* WRuP(112) slab (space group Pnma): r²SCAN specific surface energy 2.1 J/m2
* Ga₃AsS₃(100) slab (space group Pmn2₁): r2SCAN+rVV10 specific surface energy 0.6 J/m2